Calculated properties

With r2SCAN, we obtain for Br_i in IrSi (Pnma, orthorhombic) (other low-energy position, Br in place of a host Si pushed off-site, Br neighbors Ir ×6 and Si ×2, Br offset 0.14 Å from the nearest regular Si lattice site) a minimum Br-Ir distance of 2.57 Å and a minimum Br-Si distance of 2.87 Å.